a collision-limit estimate on PBE0-D3(BJ) run on gas-phase reaction BMe2(SiH3) → BMe2 + SiH3 (remark: not checked against measurements) finished: log10 of an upper bound on the high-pressure rate constant in s⁻¹ (200 °C) = -19.4, log10 of an upper bound on the high-pressure rate constant in s⁻¹ (300 °C) = -12.9, log10 of an upper bound on the high-pressure rate constant in s⁻¹ (400 °C) = -8.4